[DFT (r2SCAN)] SrHfRh (space group P4/nmm): ρ × λ (worst axis) = 53.2 ×10⁻¹⁶ Ω m²
[r2SCAN+rVV10] Cs2LiNbTe4 (space group Fddd): 5p orbital population per Cs atom (occupied states) = 6.0, band center ε_5p − E_VBM of occupied Cs states = -8.45 eV, 4d orbital population per Nb atom (occupied states) = 4.1, band center ε_4d − E_VBM of occupied Nb states = -2.10 eV, 5s orbital population per Te atom (occupied states) = 1.8, band center ε_5s − E_VBM of occupied Te states = -10.20 eV
[DFT (r2SCAN)] Zn3Ga5 (space group R-3m): ΔHf = 0.09 eV/atom
[DFT (r2SCAN)] VMnCoIr (space group Pmmm): interband contribution to ε2 at 3 eV = 24, interband contribution to ε2 at 5 eV = 9.7
[r2SCAN + spin-orbit coupling] Fe2Pt3Au (space group P4/mmm): MAE per unit volume = 4.28 MJ/m³, anisotropy energy E_ani = 1.2 meV per magnetic atom, anisotropy field = 11 T, magnetic hardness parameter κ = 2.34, upper bound on (BH)_max = 196 kJ/m³, spin-only magnetisation = 0.99 T
[DFT (r2SCAN)] Ca2MgTaO6 (space group P21/c): spin contribution to the total magnetic moment with SOC = 1.00 μB per formula unit
[DFT (r2SCAN)] Ag2AuF (space group P4/mmm): mean atomic volume = 15.3 Å^3/atom
[DFT (r2SCAN)] La9Sn3N2 (space group P-3m1): G = 21.5 GPa, E = 56.8 GPa, transverse contraction ratio = 0.32, crystallographic density Dx = 6.78 g/cm³, B = 53.9 GPa, AU = 1.1